Calculated properties

alpha-Y2Si2O7 by HSE06 hybrid DFT → computed band gap 6.58 eV
rhombohedral ordered ScAs0.5P0.5 (R-3m, no. 166) by DFT-LDA → computed band gap 0.00 eV
Cu16Cd7PtSi8Te8S24 (Cm) by r2SCANh → computed band gap 0.90 eV
Sn2W8Se13S16 (P-1) by G0W0 with spin-orbit coupling → computed band gap 1.11 eV